Computed values

According to HSE06+D3(BJ), ordered W$_{0.25}$Mo$_{0.75}$S$_{0.25}$Se$_{1.75}$ (P3m1) (remark: doubtful: it includes the strain energy of another functional's geometry) has an E$_{f}$ of -0.74 eV atom⁻¹.